Sc3Se3S (C2/c)
functional: r²SCAN+rVV10
density ρ: 4.41 g cm⁻³
energy relative to competing phases: 8 meV atom⁻¹
crystal binding energy relative to isolated atoms: 5.44 eV atom⁻¹
density of states at the Fermi energy: 0.38 per eV per atom

Mo$_4$RhB$_4$ (C2/m)
functional: DFT (r2SCAN)
density ρ: 9.03 g cm⁻³
energy relative to competing phases: 90 meV atom⁻¹
crystal binding energy relative to isolated atoms: 6.26 eV atom⁻¹
density of states at the Fermi energy: 0.44 per eV per atom